First-principles data

Formula; System; Functional; Remark; Average absolute nuclear quadrupole coupling constant C_Q of ¹¹⁵In across all sites [MHz]; Average magnitude of C_Q(¹¹⁵In) for the 15 In atoms bonded to 5 O [MHz]; Average magnitude of C_Q(¹¹⁵In) for the 8 In atoms bonded to 6 O [MHz]
low-density amorphous structure of InGaZnO4 at 5.53 grams per cubic centimetre; 24 In atoms, quenched structure 7, no defects; LAK on r2SCAN geometries; "such values missed their lab check, which had only other elements; a learned potential made the glass"; 217; 231; 177